DFT results

1. cubic InP [F-43m], P primary knock-on atom (PKA), primary knock-on atom with 4 bonds to In, initial kinetic energy 10.9 eV, directed along [0.75 0.4 1], 54° from head-on with a bonded neighbor, aimed 1.4 Å wide of the P atom 3.9 Å ahead, one 144-atom simulation at 0 K: PBEsol on r2SCAN geometries (remark: not checked against measurements; may be off, as a trajectory didn't conserve energy well) max. PE over trajectory frames (perfect lattice taken as zero) 7.92 eV
2. cubic GaP [F-43m], Ga primary knock-on atom (PKA), primary knock-on atom with 4 bonds to P, initial kinetic energy 13.1 eV, directed along [-1 1 0.2], 43° from head-on with a bonded neighbor, aimed 0.5 Å wide of the Ga atom 3.8 Å ahead, one 144-atom simulation at 0 K: PBEsol on r2SCAN geometries (remark: not checked against measurements) max. PE over trajectory frames (perfect lattice taken as zero) 9.01 eV
3. cubic BN [F-43m], N primary knock-on atom (PKA), primary knock-on atom with 4 bonds to B, initial kinetic energy 29.7 eV, directed along [1 0.08 0.09], 55° from head-on with a bonded neighbor, aimed 0.5 Å wide of the N atom 3.6 Å ahead, one 184-atom simulation at 0 K: PBEsol on r2SCAN geometries (remark: not checked against measurements) max. PE over trajectory frames (perfect lattice taken as zero) 24.67 eV
4. MoS2, S primary knock-on atom (PKA), 2H stacking, CN = 3 (Mo), N = 150 atoms, T = 0 K, lattice from r2SCAN+rVV10, recoil tilted ~3° from [10-10], 65° from the vector to a bonded atom, impact parameter b = 1.4 Å for the Mo 3.7 Å downrange, E_PKA = 15.7 eV, single run: r2SCAN meta-GGA (remark: not checked against measurements) max. PE over trajectory frames (perfect lattice taken as zero) 13.71 eV
5. InGaZnO4, O primary knock-on atom (PKA), layered, ordered Ga/Zn sites, lattice constants b < a < c, 1 Ga + 3 In neighbours, 182 atoms, T = 0 K, PKA direction [-0.93 1 -0.13], 51° from the nearest bond direction, impact parameter 0.7 Å on the O atom 3.3 Å along the path, single run with E_PKA = 20.6 eV: r2SCAN molecular dynamics (remark: may be off, as a trajectory didn't conserve energy well) potential energy relative to the perfect crystal at 2.85 fs 0.83 eV, potential energy relative to the perfect crystal at 4.28 fs 1.76 eV, potential energy relative to the perfect crystal at 5.73 fs 2.90 eV, potential energy relative to the perfect crystal at 8.73 fs 5.15 eV, potential energy relative to the perfect crystal at 12.78 fs 7.22 eV, potential energy relative to the perfect crystal at 19.1 fs 10.96 eV
6. WSe2, Se primary knock-on atom (PKA), 2H stacking, CN = 3 (W), N = 150 atoms, T = 0 K, lattice from r2SCAN+rVV10, recoil tilted ~3° from [000-1], 128° from the vector to a bonded atom, impact parameter b = 0.2 Å for the W 4.9 Å downrange, E_PKA = 46.9 eV, single run: r2SCAN molecular dynamics potential energy relative to the perfect crystal at 696.85 fs 19.41 eV, potential energy relative to the perfect crystal at 1039.26 fs 19.76 eV, potential energy relative to the perfect crystal at 1562.83 fs 15.26 eV
7. InGaAs2, In primary knock-on atom (PKA), single 18.8 eV PKA trajectory in CuAu-ordered zinc blende, 144-atom cell, T = 0 K, struck atom bonded to 4 As, kicked about 3° off [001] and 50° from the nearest bond, line passing 2.0 Å from the As atom 1.7 Å ahead: r2SCAN meta-GGA (remark: not checked against measurements) max. PE over trajectory frames (perfect lattice taken as zero) 14.08 eV
8. Sb2Te3, Sb primary knock-on atom (PKA), tetradymite structure, 6-fold coordinated by Te, 140-atom supercell at 0 K, r2SCAN+rVV10 lattice constants, recoil ~3° from [11-20] and 43° from a bond direction, impact parameter 0.2 Å with the Sb atom 4.3 Å ahead, single trajectory at 7.57 eV recoil energy: r2SCAN meta-GGA (remark: not checked against measurements) max. PE over trajectory frames (perfect lattice taken as zero) 5.91 eV
9. Si2N2O, O primary knock-on atom (PKA), sinoite-type, a > b > c, coordinated by 2 Si, 200-atom cell, T = 0 K, initial velocity along [-0.39 1 -0.21], 48° from a bond vector toward a neighbor, aimed to miss the N atom 2.6 Å ahead by 0.6 Å, one run at a recoil energy of 22.6 eV: r2SCAN molecular dynamics potential energy relative to the perfect crystal at 312.36 fs 12.90 eV
10. WS2, W primary knock-on atom (PKA), 2H stacking, CN = 6 (S), N = 150 atoms, T = 0 K, lattice from r2SCAN+rVV10, recoil tilted ~3° from [0001], 48° from the vector to a bonded atom, impact parameter b = 0.2 Å for the S 4.7 Å downrange, E_PKA = 15.7 eV, single run: PBEsol on r2SCAN geometries (remark: not checked against measurements) max. PE over trajectory frames (perfect lattice taken as zero) 12.98 eV
11. HfO2, O primary knock-on atom (PKA), 192-atom monoclinic baddeleyite cell at 0 K, a < b < c setting, β = 99°, one event with 22.6 eV transferred to an atom bound to 3 Hf, knocked approximately 3° away from [010] and 40° away from a bonded neighbour, with the O atom 2.5 Å ahead lying 1.2 Å off the initial line of flight: r2SCAN molecular dynamics potential energy relative to the perfect crystal at 2.73 fs 1.76 eV, potential energy relative to the perfect crystal at 4.1 fs 3.92 eV, potential energy relative to the perfect crystal at 5.5 fs 6.25 eV, potential energy relative to the perfect crystal at 8.56 fs 7.56 eV, potential energy relative to the perfect crystal at 12.8 fs 7.68 eV, potential energy relative to the perfect crystal at 19.09 fs 10.14 eV
12. cubic MgO [Fm-3m], O primary knock-on atom (PKA), primary knock-on atom with 6 bonds to Mg, given 81 eV of kinetic energy along [0.63 1 -0.58], 40° from head-on with a bonded neighbor, aimed 0.9 Å wide of the Mg atom 3.5 Å ahead, one 184-atom simulation at 0 K: r2SCAN molecular dynamics potential energy relative to the perfect crystal at 312.9 fs 24.57 eV